* CsAsCl6 (space group F-43m): WC electron effective mass 0.99 electron masses
* TiNbRu2Co2 (space group Imm2), +0.75% (010) biaxial strain: HSE12s calculated band gap 0.00 eV
* CaSnSb2O8 (space group Cmmm): r2SCAN formation energy -1.97 eV per atom
* Ta3WTi2C6 (space group P-3m1), uniaxial strain ∥ [11-20]: -0.5%: r²SCAN+rVV10 density of states within about 0.4 eV of the Fermi level 0.312 states/eV per atom, energy relative to the unstrained cell 0.402 meV/atom, uniaxial stress, positive in tension -2.610 GPa
* Y3MnAl3SiGe (space group P-6), spin polarization neglected: HSE06 density of states within about 0.4 eV of the Fermi level 0.559 states/eV per atom
* Ba4Ni (space group Fdd2), +1% (001) biaxial strain: r2SCAN longest distance from Ni to its first shell of neighbours 3.187 Å, strain normal to the (001) plane -0.769 %
* MgMn2SSe2 (space group Imm2): PBEsol (remark: not the ground state) bulk modulus 56 GPa
* Zr8Co3Cu (space group C222), -0.5% (010) biaxial strain: vdW-DF2 volume 19.6 Å³ per atom
* Bi2Te3 (space group P21/m): r2SCAN density 7.046 g/cm³, mean distance to the nearest neighbour 3.048 Å, lattice constant a 7.744 Å, lattice constant b 4.405 Å, lattice constant c 11.06 Å, β of the conventional cell 90.12 °; vs expt.: Bi2Te3 (tellurobismuthite, R-3m): density = 7.65 g/cm³
* AgRu2Al3In (space group Amm2), (001) in-plane biaxial strain of +3.6%, no out-of-plane cell relaxation: HSE06 density of states within about 0.4 eV of the Fermi level 0.225 states/eV per atom
* Ga4NP3 (space group P3m1), -1% uniaxial strain along [1-100]: r2SCAN lattice constant a 3.672 Å, lattice constant c 12.16 Å, density 4.479 g/cm³, mean distance to the nearest neighbour 2.196 Å, shortest distance from N to its first shell of neighbours 1.961 Å, longest distance from N to its first shell of neighbours 2.204 Å
* Co5Al4Ge (space group P4/mmm): PBEsol+SOC density of states within about 0.2 eV of the Fermi level 0.511 states/eV per atom, largest spin moment on one atom 0.546 μB, largest orbital moment on one atom, in size 0.020 μB